Calculated properties

formula & case & method & remark & result \\
\hline
RuF on O/Ru(0001) at an O precoverage of 3.9 atoms/nm² & lateral cell area: 1.02 nm² & RPBE//rev-vdW-DF2 & the same calculation in rev-vdW-DF2 missed its lab check on clean surfaces & formation energy w.r.t. Ru(s) + HF(g) + H$_2$(g) 0.96 eV; change in adsorption energy relative to the clean surface (positive = weaker binding) 0.69 eV \\
Al(N(CH3)2) adsorbed on Mo(321) & - & RPBE//rev-vdW-DF2 & the same calculation in rev-vdW-DF2 missed its lab check & formation energy ΔE$_f$ with respect to solid aluminum and gaseous CH$_4$, NH$_3$ and H$_2$ 0.44 eV \\